Calculated properties

- amorphous Si36F8O68 representing fluorosilicate glass (SiOF) with 7 at.% F, one Ar atom, at one supercell's bottleneck, ringed by 11 Si and 11 O atoms and centred 2.1 Å from the nearest atom of the empty host, with a closest Ar–O contact of 2.78 Å: r2SCAN on r2SCAN+rVV10 geometries (remark: not checked against measurements; the glass is a bond-switching model) barrier to permeation (highest point of the easiest path through the glass, relative to the free gas) 0.88 eV, barrier to diffusion (highest point of the easiest path through the glass, relative to the lowest site) 0.93 eV
- amorphous In-Ga-Zn oxide (In:Ga:Zn = 1:2:1), O atom (bonded to 2 Ga and 2 Zn; to 2 Ga and 1 Zn without the defect; 3.64 Å from the defect) at an O vacancy holding one H (charge -1; as H on metal; the missing O was bonded to 1 In, 1 Ga and 1 Zn; nearest metals In at 2.0 Å, Zn at 2.1 Å, Ga at 2.6 Å, Ga at 3.2 Å and Zn at 3.5 Å): LAK on r2SCAN geometries (remark: such values missed their lab check; a learned potential made the glass; metals trap two of the electrons, and in HSE06 such forms are almost never as stable as charge +1; includes a lasting rearrangement of the glass) quadrupole coupling C_Q of ¹⁷O -2.43 MHz
- cyclo[CCCHCHCHCH]* to CCHCHCHCHC* over Si-terminated Mo3Si(110): r2SCAN+rVV10//rev-vdW-DF2 (remark: not checked against measurements) reaction energy (each species adsorbed separately) 0.36 eV
- gaseous NbI4, 10 Pa in 100 Pa of N2: unimolecular rate theory on ωB97M(2)//PBE0-D3(BJ) (remark: the same calculation in ωB97M-V missed its lab check on main-group rates) log10 of an upper bound on the total one-step unimolecular decomposition rate in s⁻¹ (100 °C) -22.0, log10 of an upper bound on the total one-step unimolecular decomposition rate in s⁻¹ (200 °C) -14.3, log10 of an upper bound on the total one-step unimolecular decomposition rate in s⁻¹ (300 °C) -9.5, log10 of an upper bound on the total one-step unimolecular decomposition rate in s⁻¹ (400 °C) -6.2, temperature at which an upper bound on the total one-step unimolecular decomposition rate reaches 0.01 s⁻¹ 605 °C
- zinc-blende BP (F-43m), Cr on B's site, charge +1, 2 unpaired electrons, no free-carrier scattering, 1e20 defects/cm³: HSE06 (partly with r2SCAN force constants) + T-matrix and Boltzmann transport (remark: the same calculation in r2SCAN missed its lab check on dopants that give free carriers; leaves out scattering by the defect's spin or reorientation; from a small supercell, whose images affect the defect strongly) mean phonon-defect scattering rate from the force-constant change alone (1.5 THz) 0.17 ns⁻¹, mean phonon-defect scattering rate from the force-constant change alone (2 THz) 0.58 ns⁻¹, mean phonon-defect scattering rate from the force-constant change alone (3 THz) 3.7 ns⁻¹, mean phonon-defect scattering rate from the force-constant change alone (4 THz) 21 ns⁻¹, mean phonon-defect scattering rate from the force-constant change alone (6 THz) 150 ns⁻¹, mean phonon-defect scattering rate from the force-constant change alone (8 THz) 160 ns⁻¹
- bare (100) surface of TiN, ordered monolayer of the phosphonic acid C12H27O3P (R-PO(OH)2 → RPO3* + H2, R = dodecyl), Γ = 3.2 molecules nm⁻², 2/cell: rev-vdW-DF2 (remark: this kind of calculation missed its lab check; such changes were mostly too negative) change in work function on coating 0.71 eV
- gaseous NiMe⁻, triplet, anion of: methylnickel: B2GP-PLYP-D3(BJ)//ωB97X-D3(BJ) (remark: the singlet is spin-contaminated, so the true gap is probably about twice this; a ground state's spin is unsure) electronic energy of the singlet relative to the triplet -0.56 eV
- β-silicon nitride (No. 176), Li dopant on a Si site, q = -3, defect density 1×10²⁰ cm⁻³, without phonon-carrier scattering, orientational average: r2SCAN + T-matrix and Boltzmann transport (remark: this method missed its lab check on dopants that give free carriers; the defect's scattering is probably a little low; this method makes the pure crystal's conductivity far too high) lattice thermal conductivity at 300 K (with only the defect's force-constant change) 90.6 W/(m K)
- bare (110)-oriented molybdenum surface, ordered monolayer of the amine C18H39N (R-NH2 → RNH2*, R = octadecyl): optB88-vdW on rev-vdW-DF2 geometries (remark: not checked against measurements; a small difference, which magnifies errors) reaction energy per added molecule (on going from 3.58 to 4.09 per nm², negative if favourable) -2.4 eV, reaction energy per added molecule (on going from 4.09 to 4.77 per nm², negative if favourable) -2.9 eV
- Mo atom dissolved interstitially in amorphous SiBCN with 8% H content, averaged over the lowest-energy site in each cell: PBEsol on r2SCAN geometries (remark: not checked against measurements; the glass is a bond-switching model; the guest binds to a flaw of the glass in some cells; this method may prefer other sites) transition level above valence band (+1/0) 0.28 eV
- aqueous cleavage of the Si-O bond of Si(CH3)3-OSiH3 (a cluster model of a low-k organosilicate) by water (helped by NH4⁺), explicit solvation by 3 extra waters, 1 molar etchant, direct channel, not via an adduct: PBE0-D3(BJ)/SMD//B3LYP-D4 (remark: this method missed its lab check; the change with temperature is unreliable) log10 of the Eyring rate per bond in s⁻¹ (80 °C, 1 mol/L of etchant) -6.5
- polar o-Hf0.5Zr0.5O2 with 12.5% of the cations replaced by Sb and 3.12% of the O sites left vacant as compensation, zero stress, one Hf14Zr14Sb4O62 SQS supercell, coherent switching, oxygen moving across the cation planes, Pbcm pathway: DFT-PBEsol (remark: not checked against measurements) switching barrier 164.2 meV per formula unit, energy of the reversed state relative to the start, with the dopants left in place 31.6 meV per formula unit, spontaneous polarization (half the charge switched along c) 74.5 μC/cm²